First-principles data

formula, space group, functional, formation energy from the elements [eV atom⁻¹]
Hg₃Al₂C, P6₃/mmc, r²SCAN, 0.04
Ti₄SeS, P4mm, r2SCAN+rVV10, -0.96
CsSc₃Zr₂N₆, P-3m1, r²SCAN, -1.78
βII-Li₂FeSiO₄, -, r2SCAN+U, -2.49
MgNiHg₄, Cmmm, r²SCAN, 0.04
Mn3Rh4PdAgIn3, I-4m2, r²SCAN, -0.46
Rh₃CuH, P-3m1, r²SCAN, 0.07
Cs2Rb2PdTe2Cl2, Cmcm, r2SCAN+rVV10, -1.56
Ba₅Bi₂O₂, Pnma, r2SCAN+rVV10, -1.93
KMgZrF7, Cmcm, r²SCAN, -3.84
Y4Ni11In20, C2/m, r²SCAN, -0.36
Ti3W2C4N, Pmma, r²SCAN, -0.88
double perovskite Sr₂ScTaO₆, P2₁/c, r²SCAN, -3.50
Co₂TiSi₄O₁₂, P-1, r2SCAN+U+rVV10, -2.69
MgZr₄Ni₄Cu₂Pb₄Sn, I-4, r2SCAN+rVV10, -0.34
K₂ThTi₂O₇, Cmc2₁, r²SCAN, -3.24
CoRuCu, P3m1, r²SCAN, 0.15
MnGa₃Nb₁₁MoO₃₆, P1, r²SCAN, -2.62
Ta₃Au₂C₂, R-3m, r²SCAN, -0.49
NiPd₃, P4/mmm, r²SCAN, -0.02
CsSrRu₃IrAs₄, Pmm2, r²SCAN, -0.66
Ca₉As₂S₆, Pnma, r²SCAN, -2.11
Cu₁₄MgHg₆In₁₃BS₃₅, P1, r2SCANh, -0.60
Sr2TeF2, P-3m1, r2SCAN+rVV10, -3.28